isolated W(ads) on biaxially strained Ta(110) (ε = −1.5%, compressive) was studied in transition-state theory on PBEsol with r²SCAN+rVV10's prefactor (remark: not checked against measurements), where its surface-diffusion hop rate per path, lowest-barrier direction, 25 °C equals 0.79 s⁻¹, its surface-diffusion hop rate per path, lowest-barrier direction, 100 °C equals 250 s⁻¹, its surface-diffusion hop rate per path, lowest-barrier direction, 250 °C equals 180000 s⁻¹ and its surface-diffusion hop rate per path, lowest-barrier direction, 400 °C equals 6.7e+06 s⁻¹.
planar-constrained hexagonal h-AlN with 25% of the cations replaced by Mg and 12.5% by Ta (clamped to the wurtzite phase's (0001) plane at -2% biaxial strain, one quasi-random Al30Mg12Ta6N48 cell) was studied in r²SCAN+rVV10, where its effective coordination number of N equals 3.5 and its mean bond length around N equals 1.848 Å.
Within r2SCAN, an In atom (bonded to 6 O; 3.47 Å from the defect) at interstitial H (charge -1; as H on metal; nearest metals Zn at 1.7 Å, Zn at 1.7 Å, In at 2.7 Å, In at 3.2 Å and Zn at 3.4 Å) in amorphous In-Ga-Zn oxide (In:Ga:Zn = 2:1:2) (remark: not checked against measurements; a learned potential made the glass; usually not the lowest form at this charge; without the cell's charged background, about 0.2 eV higher per unit of positive charge; with the core hole its sign may differ) is found to have an initial-state indium 1s core-electron binding energy minus its mean value in the film without defects of 0.01 eV and a change in the atom's initial-state In 1s binding energy on introducing the defect of -0.04 eV.
Within rev-vdW-DF2//r²SCAN+rVV10, SF6 adsorbed on bare InP(110) (coverage 0.68 per nm², intact) (remark: the same calculation in r2SCAN+rVV10 missed its lab check; at best metastable, as a reacted form is lower in r2SCAN+rVV10) is found to have an adsorption energy (negative if bound) of -0.21 eV.
Within HSE06, Ni9Ti2Zr (#166) (r2SCAN structure) is found to have a ballistic conductance per unit area across the (0001) plane of 0.259 ×10¹⁵ S/m², a ballistic conductance per unit area across the (10-10) plane of 0.162 ×10¹⁵ S/m², a ballistic conductance per unit area across the (11-20) plane of 0.158 ×10¹⁵ S/m² and a ballistic conductance per unit area across the (10-11) plane of 0.170 ×10¹⁵ S/m².
Within ωB97M-V/SMD//B3LYP-D4, the third transition state in the aqueous cleavage of the Si-O bond of Si(OSiH3)2(OH)-OSiH3 (a cluster model of SiO2) by HF with acetic acid (3 further explicit waters, etchant at 1 mol/L, its parts already together, associative path; at this point: Si-O breaks) is found to have a Wiberg bond index of the Si–O bond to the leaving group of 0.24, an IAO partial charge of the central Si of 1.94 e and an IAO atomic charge on the departing O atom of -0.86 e.
The reaction Ti(NMe2)4 → Ti(NMe2)3* + NMe2* (Ti(NMe2)4 = tetrakis(dimethylamido)titanium) at a full inhibitor layer of butanethiol (bound by BuSH → C4H9S* + ½ H2; 5.7 per nm²), less one molecule per cell, on bare Ru(0001) (1.57 nm² cell, gas at 10 Pa) was studied in transition-state theory on r²SCAN+rVV10 (remark: not checked against measurements; from a constrained structure, not a true saddle; the final products' energy is unknown; with estimated vibrations), where its log10 of the net rate per site in s⁻¹ at 150 °C, ignoring competing reactions equals -59.8, its log10 of the net rate per site in s⁻¹ at 250 °C, ignoring competing reactions equals -49.7 and its log10 of the net rate per site in s⁻¹ at 350 °C, ignoring competing reactions equals -42.8.
An O atom (bonded to 3 Ga; to 3 Ga and 1 Zn without the defect; 3.61 Å from the defect) at an O vacancy (charge +2; the missing O was bonded to 2 In and 2 Zn; nearest metals In at 2.4 Å, Zn at 2.4 Å, Zn at 2.5 Å, In at 2.7 Å and Ga at 3.4 Å) in amorphous InGaZnO4 of low density (5.24 g/cm³) was studied in r2SCAN (remark: not checked against measurements; a learned potential made the glass; without the cell's charged background, about 0.2 eV higher per unit of positive charge; with the core hole its sign may differ), where its initial-state oxygen 1s core-electron binding energy minus its mean value in the film without defects equals 0.93 eV and its change in the atom's initial-state O 1s binding energy on introducing the defect equals 0.06 eV.
Within r²SCAN+rVV10, the reaction GeH2* → Ge* + H2(g) (elimination from an adsorbed fragment; the group's H leaves with one of its own H atoms) bridging neighbouring atoms of two dimers in one row (Ge and Ge) on Ge(001)-(2×1), bare except at the reaction site (2.56 nm² cell) (remark: other bonds change too; the surface rearranged as it relaxed) is found to have a zero-point energy correction to the activation energy of -0.10 eV and a ZPE(separated products) − ZPE(initial state) of -0.12 eV.
A C atom (in C2H6Al; bonded to 3 H and Al; one of 2 alike) of the adsorbed product of the step O-SiMe3* + Al2Me6 → O-Al2Me5* + SiMe4 (earlier: SiMe3(NMe2) binds at O-H and loses NMe2 as HNMe2) on α-cristobalite SiO2 (101) with silanol number α_OH = 4.9 nm⁻² (single silanols) (coverage 0.61 per nm²) was studied in r²SCAN ΔSCF on r²SCAN+rVV10 geometries (remark: its lab check passed, but had no case like this; the product may have lower forms), where its C 1s binding energy (referenced to the vacuum level of the adsorbate-free surface, calibrated to one measured line) equals 288.93 eV.
NH2 adsorbed on the W(110) surface was studied in r²SCAN+rVV10//rev-vdW-DF2 (remark: the same calculation in rev-vdW-DF2 missed its lab check), where its formation energy w.r.t. NH3(g) + H2(g) equals -1.45 eV.
Within r2SCAN, a Ta atom (bonded to 6 N at 2.18 to 2.29 Å and 2 Ta at 2.75 to 2.80 Å; 2.0 Å into the electrode from the electrode's outer plane) in a stack of TaN(001)/a-HfO2/TaN(001) stack (remark: one small model of the interface) is found to have a ground-state Bader charge of Ta of 1.64 e.
SnAuMgLi (#216) (r2SCAN structure) was studied in HSE06 (remark: the lattice has imaginary phonons at 295 K in one or more functionals), where its resistivity–mean free path product, constant-λ approximation equals 30.1 ×10⁻¹⁶ Ω m².
Interstitial F diffusion in trinickel silicide (#221) was studied in RPBE + harmonic transition-state theory on rescaled r²SCAN geometries and vibrations (remark: not checked against measurements; most of the impurity would be trapped at vacancies, so a measured diffusivity would be lower), where its log₁₀ D (D in m²/s) at 100 °C equals -16.5, its log₁₀ D (D in m²/s) at 400 °C equals -11.8, its log₁₀ D (D in m²/s) at 800 °C equals -9.7, its Arrhenius activation energy E_a of diffusion at 400 °C equals 0.78 eV and its base-10 logarithm of the Arrhenius prefactor for diffusion in m²/s at 400 °C equals -6.0.
the gas-phase reaction ZrCl3(NEtMe) → ZrHCl3 + MeN=CHMe was studied in CCSD(T)//PBE0-D3(BJ) (remark: not checked against measurements), where its reaction enthalpy ΔH_r at T = 298 K equals 219.5 kJ mol⁻¹.
Within rev-vdW-DF2, the elementary step Pt(CH3)2* + H* → Pt(CH3)* + CH4* on Pt(111) (remark: this method missed its lab check) is found to have a barrier height from the separately adsorbed reactants of 0.84 eV.
H3O⁺-mediated Si–O bond hydrolysis in Si(OH)2F–OSiH3 (SiO2 cluster model) in aqueous solution (6 further explicit waters, etchant at 1 mol/L, associative path) was studied in r²SCAN-D4/SMD//B3LYP-D4 (remark: this method missed its lab check; the change with temperature is unreliable; probably too high, as the hydronium must stay beside the bond), where its log10 of the reaction rate per bond in 1/s from the Eyring equation at 80 °C with 1 M etchant equals 2.3 and its log10 of the reaction rate per bond in 1/s from the Eyring equation at 160 °C with 1 M etchant equals 2.2.
the transition state of the gas-phase reaction CoCp(CO)2 + SiH(NH2)3 → CoH(CO)2 + Si(NH2)3(cyclo[CHCHCHCHCH]) (singlet path; second reactant: a molecular model of a hydride on nitride; surface modeled: silicon nitride) was studied in ωB97X-D3(BJ) (remark: another of the model's groups binds in the highest saddle, which may lie too low), where its r_Si–C (forming bond) equals 2.12 Å and its Mayer bond order between the bond-forming Si and C atoms equals 0.59.
bond cleavage in CHNH* yielding HCN* + H* on ε-TaN(10-11) terminated by N atoms was studied in rev-vdW-DF2 (remark: this method missed its lab check), where its intrinsic activation energy of the surface step, from the adsorbed reactant equals 1.15 eV.
the Si–Si cleavage step in silicon wet etching by aqueous HF with H3O⁺ (cluster model Si(SiH3)(OH)2-SiH3) (3 further explicit waters, etchant at 1 mol/L, its parts already together, associative path) was studied in PBE0-D3(BJ)/SMD//B3LYP-D4 (remark: this method missed its lab check; the change with temperature is unreliable), where its log10 of the reaction rate per bond in 1/s from the Eyring equation at 80 °C with the preassociated etchant complex at 1 M equals -2.8.
Within RPBE + Boltzmann transport, anti-post-perovskite V3PN (remark: the same calculation in r2SCAN missed its lab check; the phonons aren't converged; the mean free path is too short for Boltzmann transport to be reliable) is found to have a ρ_ph along the a axis at 373 K of 117 μΩ·cm, a ρ_b(373 K), phonon-limited of 177 μΩ·cm, a phonon-limited electrical resistivity along c at 373 K of 83.5 μΩ·cm and an average electrical resistivity over crystal directions at 373 K, phonon scattering only of 115 μΩ·cm.
The (10-10) inversion domain boundary with the Holt structure in gallium monoarsenide (#186) was studied in r2SCAN, where its expansion normal to the fault plane equals 0.051 Å.
[Ni(OH)2(H2O)4]⁺ + H⁺ + e⁻ = [Ni(OH)(H2O)5]⁺ (aqueous) was studied in r²SCAN-D4/SMD//B3LYP-D4 with 12 explicit outer waters (remark: the method's mean absolute error on like measurements is 0.30 V), where its standard electrode potential relative to the standard hydrogen electrode (SHE) equals 1.69 V.
The initial uptake of MoO2Cl2 after the inhibitor acetylacetone (enol) (100 Pa; a layer with a one-molecule gap in each cell wherever it stays) on adsorbate-free Mo(110) paired with AlN(0001) bearing one NH2 or NH3 on each surface Al atom in a 3:1 ratio (precursor at 10 Pa) was studied in transition-state theory on optB88-vdW//r²SCAN+rVV10 (no better than guessing on published processes) (remark: r2SCAN+rVV10 missed its lab check on sticking probabilities; first steps on ideal surfaces, not a film's selectivity; the limits are for a further step that takes 1 s or no time; this approach missed its lab check on selectivity; uptake on AlN is rough; uptake on Mo(110) may be too high), where its lower bound on the orders of magnitude by which uptake is faster on Mo(110) than on AlN at 250 °C equals 3.0, its lower bound on the orders of magnitude by which uptake is faster on Mo(110) than on AlN at 400 °C equals 3.7, its lower bound on the orders of magnitude by which uptake is faster on Mo(110) than on AlN at 550 °C equals -0.1, its orders of magnitude by which uptake on Mo(110) is faster than on AlN at 250 °C, upper limit equals 6.0, its orders of magnitude by which uptake on Mo(110) is faster than on AlN at 400 °C, upper limit equals 5.9 and its orders of magnitude by which uptake on Mo(110) is faster than on AlN at 550 °C, upper limit equals 5.9.